Computed values

| Formula | Space group | Theory | Result |
|---|---|---|---|
| AlFeGe | P42/mmc | r²SCAN | energy of formation 0.0 eV per atom |
| GdCuIn | P-62m | r²SCAN | resistivity times mean free path along worst axis 30.2 ×10⁻¹⁶ Ω m²; spin polarisation of current -29 % |
| Sn2InK2Cl7 | Imm2 | r2SCAN+rVV10 shifted to the HSE06 gap | refractive index at long wavelengths 1.93; electronic permittivity 3.73; refractive index at 589 nm 2.05; birefringence at long wavelengths 0.159; birefringence at 589 nm 0.258; Abbe number 8.1 |
| MoAgBrCl6 | P1 | r2SCAN+rVV10 | calculated least direct gap 0.57 eV |
| InTiZrN | P-3m1 | r²SCAN | quadrupole coupling size (Ti) 10.7 MHz; highest NQR line (Ti) 2.30 MHz; field gradient Vzz (In) -24.1 ×10²¹ V/m²; field gradient's asymmetry (In) 0.00; quadrupole coupling size (In) 450 MHz; highest NQR line (In) 74.9 MHz |
| Sr3Pd2Zn9 | Immm | r²SCAN | interband ε2 (0.5 eV) 95; interband ε2 (0.75 eV) 58; interband ε2 (1 eV) 36; interband ε2 (1.25 eV) 26; interband ε2 (1.5 eV) 22; interband ε2 (2 eV) 13 |
| ScCeSb | I4/mmm | r2SCAN+rVV10 | plasma frequency 2.14 eV; rms Fermi velocity 2.76 ×10⁵ m/s; resistivity times mean free path 31.8 ×10⁻¹⁶ Ω m²; lowest plasma frequency 1.50 eV; highest plasma frequency 2.39 eV; resistivity times mean free path along best axis 25.9 ×10⁻¹⁶ Ω m² |
| Fr3Ge2Cl7 | I4/mmm | HSE | calculated least direct gap 1.88 eV; calculated band gap with spin-orbit coupling 1.81 eV; calculated least direct gap with spin-orbit coupling 1.81 eV |